Al2BN2P (P3m1) by r2SCAN-L => V/N 11 Å³/atom
Hf2NbC2N (Imm2, No. 44) by MS-PBEl (remark: doubtful: it includes the strain energy of another functional's geometry) => E_f -1.1 eV/atom
CrPt9Ag2 (P4/mmm, No. 123), spin-paired calculation by LDA (VWN) (remark: doubtful: it includes the strain energy of another functional's geometry) => ΔE vs. ferromagnetic start 172.9 meV per Cr atom
MnCo3Pt2Ni2 (P-4m2), at 4 GPa by r2SCAN meta-GGA => DOS within ~0.2 eV of EF 0.560 states/eV per atom, spin polarization around the Fermi energy -50.71 %, maximum local spin moment 3.732 Bohr magnetons
NbMo7 (P4/mmm, No. 123), shear strain of +2.4% between the [100] and [001] directions by r2SCAN meta-GGA => theoretical band gap 0.0 eV
Ti3Te4 (R-3m, No. 166) by r2SCAN+rVV10 => V/N 26 Å³/atom
HfOI2 (R3m, No. 160), at p = 1.5 GPa by r2SCAN+D3(BJ) => V/N 23 Å³/atom
C12H18Cd2Cl4N6Te2 (P-1, No. 2) by r2SCAN+D4 (remark: doubtful) => mh* (harmonic average over directions) 1.593 m_e